Calculated properties

Crystal; Symmetry; System; Method; Remark; Result
cubic TiRhCuAl; F4̄3m, cubic; V_Cu⁰, 32-atom cell; r2SCAN; -; "average displacement of first-nearest-neighbor atoms away from the defect site -0.065 Å; largest host-atom relaxation distance 0.133 Å"
tetragonal CrIr(110) surface; P4/mmm, tetragonal; 5.6 Å film; TASK; doubtful: the cells may be in different spin or electronic states, so their differences needn't come from the stated change; density of states within about 0.2 eV of the Fermi energy 0.910 states/eV per atom